[HSE06-D3(BJ)//r²SCAN+rVV10 with a CCSD(T) cluster correction] Cl-covered Si(111) with one adatom bound to each topmost Si, etch step (*Si)3SiCl + MeOH(g) → (*Si)3Si(OCH3) + HCl(g) (MeOH replacing Cl), supercell cross-section 1.15 nm² (remark: not checked against measurements): reactant adsorption energy (negative if bound) = -0.18 eV, ΣE(isolated products) − ΣE(isolated reactants) = 0.03 eV, relative energy of the adsorbed product state (separated reactants = 0) = -0.14 eV, energy required to desorb the volatile reaction product = 0.17 eV
[HSE06 + Boltzmann transport with a constant mean free path] C5Cl2La4 in C2/m, monoclinic, structure optimized with r2SCAN, axes chosen so that a > c > b (remark: the same calculation in r2SCAN missed its lab check): ordinary Hall coefficient R_0 in the weak-field limit at 295 K, averaged over directions (negative for electron-like carriers) = -4.71 ×10⁻¹⁰ m³/C
[GGA-PBEsol] Pd5SeZn in P4/mmm, tetragonal, r2SCAN-relaxed structure: ρ₀λ product along a (constant mean free path approximation) = 38.7 ×10⁻¹⁶ Ω m², (ρ₀λ)_c, constant mean free path = 22.8 ×10⁻¹⁶ Ω m², ρλ (constant λ, from direction-averaged σ) = 31.4 ×10⁻¹⁶ Ω m²
[B2GP-PLYP-D3(BJ)//ωB97X-D3(BJ)] gas-phase ion-pair formation e⁻ + GaH(NEtMe) → GaH⁻ + NEtMe⁺ (rearranged) + e⁻ (remark: not checked against measurements): 0 K thermochemical threshold energy = 6.82 eV
[B3LYP-D4/C-PCM with no outer waters] aqueous [Sn(C2H4NO2)(OH)3(H2O)], distorted octahedral, singlet, ligand bound by 1 amine N and 1 carboxyl O; ligand, in any protonation state: glycinate: bond length r(Sn–O) to the ligand's carboxyl group = 2.133 Å, tin–amine nitrogen bond length = 2.237 Å, shortest Sn–OH bond length = 2.016 Å, Sn–OH bond length (max) = 2.024 Å, Sn–O distance to the aqua ligand = 2.323 Å
[r²SCAN] a-In–Ga–Zn–O with cation ratio In:Ga:Zn = 1:3:2, Ga atom (neighbours O at 1.83, 1.84 and 1.89 Å; nearest metal Ga at 2.92 Å; 1.68 Å from the defect) with the most spin in its sphere at an O vacancy (charge +1; the missing O was bonded to 2 Ga and 1 Zn; nearest metals Ga at 1.7 Å, Ga at 1.7 Å, Zn at 2.6 Å, Ga at 3.3 Å and Zn at 3.5 Å) (remark: a learned potential made the glass; this form is never the stable one in HSE06): s-orbital spin population in the atom's PAW sphere = 0.105 electrons, p-orbital spin population in the atom's PAW sphere = 0.118 electrons, local d spin magnetization in the PAW sphere = 0.005 electrons
[rev-vdW-DF2//r²SCAN+rVV10] atomic F adsorbed on hydroxylated monoclinic HfO2(-111), with 2.3 terminal OH, 2.3 bridging OH and 2.3 H2O per nm², coverage 0.76 per nm² (remark: not checked against measurements): ΔE_ads (negative means binding) = -2.87 eV, ΔE_ads relative to ½ F2(g) = -1.69 eV
[rev-vdW-DF2] a 2-atom Au cluster on bare Ge(100), with buckled dimers (p(2×2)), unreacted with the surface (remark: the same calculation in r2SCAN+rVV10 missed its lab check; may include a change of the surface itself): energy of the heaped or upright form less the flat-lying form = 1.59 eV